{"formula": "Pb4Hf3TiO12", "sg": "Pm", "xc": "DFT (r2SCAN)", "bulk modulus [GPa]": 136}